Simulation summary

Q: What does DD-RSH-CAM give for Cd on Al's site in Al4Sb3As [P-43m] (an ordered alloy)?
A: The nearest-neighbor Cd-As distance (charge state 0) is 2.62 Å, the Δr(Cd) from the lattice site, q = 0 is 0.13 Å, the nearest-neighbor Cd-As distance (charge state -1) is 2.65 Å and the Δr(Cd) from the lattice site, q = -1 is 0.03 Å.